Simulation summary

Formula & Space group & Case & Method & Remark & Result \\
\hline
In-Ga-Zn oxide (amorphous, 1:4:1 metal atomic ratio) & - & Ga atom (bonded to 4 O; 3.21 Å from the defect) at an O vacancy (charge +2; the missing O was bonded to 3 Ga; nearest metals Ga at 1.6 Å, Ga at 2.3 Å, Ga at 3.0 Å, Ga at 3.2 Å and Ga at 3.3 Å) & HSE06 on r²SCAN geometries & such values missed their lab check; a learned potential made the glass; includes a lasting rearrangement of the glass & quadrupole coupling C_Q of ⁷¹Ga 13.6 MHz \\
aqueous cleavage of the Si-C bond of SiF3-CH=CH2 (a cluster model of a low-k film, as made or after a plasma) by water & - & 3 further explicit waters, in pure water, associative path & ωB97M-V/C-PCM//B3LYP-D4 & this method missed its lab check & Gibbs energy of the product complex relative to the separated reactants (25 °C) -63.9 kJ/mol \\
H abstraction from Si₂H₆* forming SiH₃SiH₂* and H* on Ir(211) functionalized with 1.6 acac per nm² & - & 1.82 nm² cell, acac: acetylacetonate & harmonic transition-state theory on optB88-vdW//rev-vdW-DF2 & the same calculation in rev-vdW-DF2 missed its lab check on clean surfaces' barriers; the layer has a lower arrangement that the search missed; the search may have missed a lower arrangement of the layer; the saddle is mainly another motion than the bond's breaking; may be too fast, as any rise to the separated fragments isn't counted; a reactant or product has no intact minimum & log10 of the reaction probability per collision from the gas (300 °C, if the layer doesn't block it) 0.0 \\
rhombohedral YOF & R3̄m, rhombohedral & O-site As & r2SCAN & - & distance from the As atom to its nearest neighbour, O (charge +7) 1.75 Å; displacement of the As atom from the lattice site (charge +7) 2.55 Å; distance from the As atom to its nearest neighbour, O (charge +5) 1.79 Å; displacement of the As atom from the lattice site (charge +5) 2.49 Å; distance from the As atom to its nearest neighbour, O (charge +3) 1.88 Å; displacement of the As atom from the lattice site (charge +3) 2.74 Å \\
cubic InAl₃P₄ & P4̄3m, cubic & Al-site Pt, an ordered alloy & DD-RSH-CAM & - & distance from the Pt atom to its nearest neighbour, P (charge -2) 2.36 Å; displacement of the Pt atom from the lattice site (charge -2) 0.02 Å \\
hydroxylated (1̄11) surface of monoclinic HfO₂ (2.3 terminal OH/nm², 2.3 bridging OH/nm², 2.3 H₂O/nm²) & - & N atom (in C6H18N3Zr; bonded to 2 C and Zr; one of 2 alike) of the adsorbed product of the step O-H* + Zr(NMe2)4 → O-Zr(NMe2)3* + HNMe2, coverage 0.76 per nm² & PBEsol ΔSCF on r²SCAN+rVV10 geometries & its lab check passed, but had no case like this; the product may have lower forms & core-level N 1s binding energy (from the vacuum level of the adsorbate-free surface, calibrated to one measured line) 402.68 eV \\
cubic ZnSe & - & Pd at an interstitial site & r2SCAN & - & Bader charge of the Pd atom (defect charge +2) 0.14 e; Bader charge of the Pd atom (defect charge +1) 0.10 e; Bader charge of the Pd atom (defect charge 0) -0.20 e \\
5-fold site on the ScF₃(100) surface & - & reaction Sc* + 3 F* + 3 C2H6(g) → Sc vacancy + Sc(C2H5)3(g) + 3 HF(g) at a top Sc atom (originally bonded to 5 F), 1.62 nm² cell & HSE06-D3(BJ)//r²SCAN+rVV10 & r2SCAN+rVV10 missed its lab check on which materials etch; includes a rearrangement of the surface; the vacancy's form may be peculiar to r2SCAN+rVV10 & overall reaction energy per atom removed 13.60 eV \\
bare AlN(101̄0) surface & - & F atom (bonded to C; one of 4 alike) of intact adsorbed hexafluoroacetylacetone (enol), coverage 1.08 per nm² & r²SCAN on r²SCAN+rVV10 geometries & at best metastable, as a reacted form is lower & Bader charge of F (ground state) -0.66 e; Bader charge of F (with the core hole, counting its charge) 0.07 e; adsorbate's gain of Bader electrons with the core hole (which overstates the charge transfer) 0.17; range of the initial-state F 1s shifts over the like atoms (highest less lowest) 0.49 eV \\
cubic HfC & Fm3̄m, cubic & Sb diffusion via vacancies, on C's site, paired with a vacancy of C & PBEsol on r²SCAN geometries & the same calculation in r2SCAN missed its lab check & activation energy of diffusion at a fixed vacancy concentration 3.65 eV \\
reaction RuCl2(CO)3(g) + 5/2 AlH(CH3)2(g) → RuAl(s) + 5/4 Al(CH3)2Cl(g) + 1/4 AlCl3(g) + 3 CO(g) + 5/2 CH4(g) & - & - & r²SCAN+rVV10//rev-vdW-DF2 & this method missed its lab check, putting depositions too far uphill & electronic reaction energy -4.36 eV; reaction free energy with each gas at 1 bar (200 °C) -6.05 eV; reaction free energy with each gas at 1 bar (300 °C) -6.42 eV; reaction free energy with each gas at 1 bar (400 °C) -6.78 eV \\
clean cobalt (0001) surface & - & reaction F* + SiMe3* → SiMe3F (ligand's removal by a reducing agent's fragment; following SiMe3F → SiMe3* + F*; the grafted Si is bonded to three Co of the surface), 0.84 nm² cell & rev-vdW-DF2//r²SCAN+rVV10 & not checked against measurements; its electronic state is in doubt & reaction energy (to the adsorbed products, before desorption) -0.39 eV; desorption energy of the gaseous product 0.38 eV \\
amorphous In-Zn oxide (In:Zn = 1:3) & - & O atom (bonded to 3 In and 1 Zn; 2.89 Å from the defect) at an O vacancy with one H 2.5 Å away (charge -1; as H on metal; the missing O was bonded to 1 In and 3 Zn; the metals nearest to the vacant site are Zn at 1.5 Å, Zn at 1.7 Å, In at 2.1 Å, Zn at 2.1 Å and Zn at 3.1 Å) & r2SCAN & not checked against measurements; a learned potential made the glass; it may ionize in a larger cell; metals trap two of the electrons, and in HSE06 such forms are almost never as stable as charge +1; without the cell's charged background, about 0.2 eV higher per unit of positive charge; with the core hole its sign may differ & initial-state O 1s binding-energy shift (relative to its element's mean in the defect-free film) -0.11 eV; initial-state O 1s binding-energy shift (relative to the same atom without the defect) 0.00 eV \\
2H-MoTe2 (P63/mmc) with C on 2.08% of the Te sites (5.4×10²⁰ cm⁻³) & - & bulk layered crystal, periodic array of neutral dopants, at the undoped r2SCAN+rVV10 lattice, no spin-orbit coupling & TASK on r²SCAN+rVV10 geometries & not checked against measurements & shift on doping of the lowest level into which the valence band edge splits -0.093 eV; spectral weight of the lowest level into which the valence band edge splits 85 %; shift on doping of the second-lowest level into which the valence band edge splits 0.771 eV; spectral weight of the second-lowest level into which the valence band edge splits 9 % \\
OH⁻-mediated Si–O bond scission in the SiO₂ model cluster SiF₃-OSiH₃ in water & - & 4 further explicit waters, etchant at 1 mol/L, associative path & PBE0-D3(BJ)/SMD//B3LYP-D4 & this method missed its lab check & Gibbs energy of the reactant complex relative to the separated reactants (25 °C) 37.1 kJ/mol; Gibbs energy of the first intermediate relative to the separated reactants (adduct, 25 °C) -72.9 kJ/mol; Gibbs energy of the second transition state relative to the separated reactants (Si-O forms, 25 °C) -35.0 kJ/mol; Gibbs energy of the second intermediate relative to the separated reactants (adduct, 25 °C) -38.4 kJ/mol; Gibbs energy of the third intermediate relative to the separated reactants (adduct, 25 °C) -8.9 kJ/mol; Gibbs energy of the fourth intermediate relative to the separated reactants (adduct, 25 °C) -21.4 kJ/mol \\
α-cristobalite SiO₂(101) at a hydroxyl coverage of 4.9 nm⁻² (one OH per silanol Si) & - & reaction O-SiH(NMe2)2* + H2O → O-Si(NMe2)2(OH)* + H2 (co-reactant's ligand exchange; following O-H* + SiH(NMe2)3 → O-SiH(NMe2)2* + HNMe2; the grafted Si is bonded to one O of the surface), 1.63 nm² cell & HSE06-D3(BJ)//r²SCAN+rVV10 & not checked against measurements & adsorption energy before reaction (negative if bound) -0.68 eV; reaction energy (from the separated reactants to the separated products) -0.99 eV; reaction energy (from the separated reactants to the separated products, at the best site found) -1.13 eV; reaction energy (from the separated reactants to the adsorbed products, before desorption) -0.58 eV \\
an O vacancy near the interface of amorphous SiO2 on β-Ga2O3(-201) & - & 0.9 Å into the β-Ga2O3 from interface 2, at a site bonded to 3 Ga & HISS & one site in one model; a metastable level in HSE06; the same calculation in HSE06 missed its lab check & transition level above valence band of β-Ga2O3 (+1/0) 2.60 eV \\
normal spinel MgAl₂O₄ & - & O-site Si & HSE06 & this charge state isn't settled & distance from the Si atom to its nearest neighbour, Mg (charge 0) 2.34 Å; displacement of the Si atom from the lattice site (charge 0) 0.60 Å; distance from the Si atom to its nearest neighbour, Al (charge -1) 2.30 Å; displacement of the Si atom from the lattice site (charge -1) 0.52 Å; distance from the Si atom to its nearest neighbour, Al (charge -2) 2.25 Å; displacement of the Si atom from the lattice site (charge -2) 0.47 Å \\
reaction Hf(MeCp)2(NH)* → Hf(MeCp)(NH)* + (MeCp)* on Hf/N-terminated HfN(100) & - & - & RPBE//rev-vdW-DF2 & an adsorbate's ring lies on the surface, and has nearly left its metal; the top lies below the separated reactants or products & activation barrier from the adsorbed reactant -0.08 eV \\
F-bearing amorphous Al₂O₃, rearranged & - & one impact of a neutral 35 eV Ar atom, incident along the normal, aimed at a point 0.1 Å from the middle of the widest gap between the top atoms, on a line that passes 0.39 Å from Al 1.4 Å below the top and 1.55 Å from O 0.9 Å below the top, slab at 0 K & r²SCAN molecular dynamics & one trajectory, not a mean; a learned potential made the glass & greatest recoil energy of any of the slab's F atoms 0.38 eV \\
amorphous In-Ga oxide (In:Ga = 2:1) & - & Ga atom (with a share of the trapped electrons; neighbours O at 1.83, 1.88 and 1.90 Å; nearest metal In at 2.95 Å; 2.68 Å from the defect) at an O vacancy holding one H (charge -1; as H on metal; the missing O was bonded to 4 In; nearest metals In at 2.1 Å, In at 2.2 Å, In at 2.3 Å, In at 2.4 Å and Ga at 2.7 Å) & LAK on r²SCAN geometries & such values missed their lab check; a learned potential made the glass; it may ionize in a larger cell; metals trap two of the electrons, and in HSE06 such forms are almost never as stable as charge +1 & quadrupole coupling C_Q of ⁷¹Ga 16.9 MHz; field-gradient asymmetry η 0.15 \\
manganese-doped InP (F-43m) with a dopant concentration of 6.1×10²⁰ atoms/cm³ (3.12% of the indium replaced) & - & periodic array of neutral dopants, at the undoped r2SCAN+rVV10 lattice, site symmetry -43m, no spin-orbit coupling & LAK on r²SCAN geometries & not checked against measurements & magnetic moment per dopant 4 μB; magnetic moment on Mn 4.06 μB; magnetic moment on Mn's neighbors -0.20 μB \\
a bilayer of GaSe-type Ga2SeTe (Te-Ga-Ga-Se from the bottom) on SnSe2 in AbC AccA stacking & - & sites lettered from the bottom, anions in capitals, strained to a common lattice & rev-vdW-DF2 & not checked against measurements; rough, as the gap is nearly or fully closed; sensitive to the choice of valence shells & interlayer spacing between the facing atomic planes 3.159 Å \\
one fluorine atom introduced into the amorphous Cu₅₀Ta₅₀ structure & - & in one cell, at the most stable site, with nearby atoms Ta 2.14, Ta 2.15, Ta 2.23, Ta 2.26 Å away, without zero-point energy & RPBE on rescaled r²SCAN geometries & not checked against measurements; a learned potential made the glass & solution energy at the most stable site (per atom, from F2 gas) -2.00 eV \\
wurtzite GaN & P6₃mc, hexagonal & Ga-site Mn complexed with F at an interstitial site, charge +2, spin 1/2, about Cs symmetry, nucleus: Ga with 4 N at 1.93 to 2.00 Å, 3.21 Å from the atom with the most spin, mean of 2 alike & r²SCAN on HSE06 geometries & may be spin-contaminated & quadrupole coupling eQVzz/h of ⁶⁹Ga 19.2 MHz; net spin on the atom (in its Voronoi cell) 0.004 electrons \\
HF (one molecule) on pristine free-standing single-layer InSe & - & - & transition-state theory on HSE06-D3(BJ) on r²SCAN+rVV10 geometries & not checked against measurements; bonds of the sheet break open; the molecule splits and forms again on the way; rough, by a factor of ten or more; no tunnelling & log10 of the rate of crossing the barrier through the sheet in s⁻¹ (per opening, from the gas at 1 bar, 25 °C) -21.0; log10 of the rate of crossing the barrier through the sheet in s⁻¹ (per opening, from the gas at 1 bar, 400 °C) -6.6 \\
HCOOH on (CH₃)₃CN-precovered Mo(110) (2.9 (CH₃)₃CN/nm²) & - & 1.75 nm² cell & RPBE//rev-vdW-DF2 & the same calculation in rev-vdW-DF2 missed its lab check on clean surfaces & adsorption energy (negative if bound) 0.13 eV \\
HfF₄ (1̄11) & - & ligand transfer F* + AlCl(CH3)2 → Cl* + AlF(CH3)2, which hands Cl to a top Hf atom (originally bonded to 6 F), 1.78 nm² cell & HSE06-D3(BJ)//r²SCAN+rVV10 & r2SCAN+rVV10 missed its lab check on barriers; a higher saddle may lie on the way; a lower path may exist; a more strongly bound state lies off this path & overall barrier (largest rise from any state to a later one, desorption included) 1.60 eV \\
excess In atom in non-crystalline La₂O₃ & - & charge +3, Fermi level at mid-gap, mean over cells' lowest sites & HSE06 on r²SCAN geometries & not checked against measurements; a learned potential made the glass; the glass settled further in some cells; this method may prefer other sites & solution energy (against a free In atom) -2.47 eV \\
the reactant complex of the gas-phase protolysis Ti(N(CH3)2)3Cp + CH3OH → Ti(N(CH3)2)2(CH3O)Cp + HN(CH3)2 & - & singlet & ωB97X-D3(BJ) & - & entropy at 298 K and 1 bar relative to the separated reactants -165.5 J/(mol K); total Hirshfeld charge on the first reactant's atoms 0.07 e \\
bare C54-TiSi2(001) & - & Si atom (in Br2Si; bonded to 2 Br, and to 2 Si and 2 Ti of the surface) of reacted SiBr4 (split into Br2Si (on Si and Ti) and 2 × Br (on Ti)), coverage 0.64 per nm² & r²SCAN on r²SCAN+rVV10 geometries & the thin slab distorts; the surface is metastable, as it has a lower form; other products may be lower & Bader charge of Si (ground state) 0.34 e; Bader charge of Si (with the core hole, counting its charge) -0.80 e; adsorbate's gain of Bader electrons with the core hole (which overstates the charge transfer) 1.67 \\
MgO(111) with a bridging OH density of 13.1 nm⁻² & - & band of the Mo-O stretch of O bonded to three Mg and Mo (mixed with the symmetric Mg-O stretch of O bonded to three Mg and Mo; skeletal bend at Mg bonded to six O; one mode per cell) at the reacting site after the step O-H* + MoO2Cl2 → O-MoO2Cl* + HCl, 0.9 nm² cell & r²SCAN+rVV10 & not checked against measurements; the product may have lower forms & infrared intensity (per cell, field normal to the surface) 110 km/mol \\